DFT (LDA) run on WMoB4 (R3m), C substituting for B (site 3 of 4), 6.25% C finished: electronic DOS in a window of about ±0.4 eV centered on the Fermi energy = 0.289 states/eV per atom
DFT-PBEsol run on Al2As3In3P2 (R3m) finished: electron effective mass = 0.06 m₀
Stillinger-Weber (force field) run on Cd5SSe2Te2 (R3m) finished: Voigt–Reuss–Hill shear modulus = 25.89 GPa, E_Hill = 65.99 GPa, elastic stiffness coefficient c11 = 83.27 GPa, elastic stiffness coefficient c12 = 31.01 GPa, elastic stiffness coefficient c13 = 29.51 GPa, elastic stiffness coefficient c33 = 92.31 GPa
DFT-PBE run on LuRbSe2 (R-3m), neutral Vac_Rb, 28-atom cell, from the pure elements finished: formation energy = 2.5 eV